{"formula": "GaN", "case": "W substitutional on Ga, charge +2, spin 1/2, about Cs symmetry, nucleus: Ga with 4 N at 1.93 to 2.03 Å, 3.28 Å from the atom with the most spin", "xc": "DD-PBE0 on HSE06 geometries", "⁶⁹Ga quadrupole coupling constant [MHz]": 23.8, "N↑ − N↓ in the atom's Voronoi cell [electrons]": 0.016}
{"formula": "o-phase Hf0.5Zr0.5O2 MIM stack (TiN(111) electrodes, O excess of 5.6 atoms nm⁻²)", "case": "added F atom (bonded to 5 Ti at 2.06 to 2.52 Å; 1.6 Å into the electrode from the electrode's outer plane that the polarization points towards) at interstitial F (1.6 Å into the electrode from the electrode's outer plane that the polarization points towards) in a stack", "xc": "LAK ΔSCF on r2SCAN geometries", "remark": "atoms' shifts narrowly missed their lab check; one small model of the interface; the oxide has a head-to-head domain wall; includes a wider rearrangement of the stack; atoms move off their sites; the defect has rebonded away from its first site", "F 1s core-electron binding energy (CEBE) from the Fermi level, with one-line calibration to experiment [eV]": 686.34}
{"formula": "dimerized Si0.5Ge0.5(100)-(2×1) with all dimer atoms singly capped by hydrogen", "case": "etch step (*Si)SiH3 → *SiH + SiH2(g) (SiH2 leaving; once the site has reacted with 2 H2), at the Si that starts bonded to H at 1.48, H at 1.49, H at 1.49 and Si at 2.35 Å, whose 1.48 Å bond breaks, whose 2.35 Å bond breaks, 1.22 nm² cell", "xc": "rev-vdW-DF2//r2SCAN+rVV10", "remark": "r2SCAN+rVV10 missed its lab check on barriers; a lower path may exist; may include the relief of strain in an etched pit; no saddle was found; one random arrangement of the alloy", "activation energy [eV]": 2.65}
{"formula": "the third transition state in the aqueous cleavage of the Si-O bond of SiF3-OZr(OH)3 (a cluster model of a silicate of Zr) by HF2⁻", "case": "3 further explicit waters, etchant at 1 mol/L, associative path; at this point: Si-F forms", "xc": "ωB97M-V/SMD//B3LYP-D4", "Si-O Wiberg bond order (bond to the leaving group)": 0.60, "intrinsic atomic orbital (IAO) charge on the Si center [e]": 2.05, "net atomic charge of the leaving O from IAO population analysis [e]": -0.83, "Wiberg bond index of the forming Si–F bond": 0.05}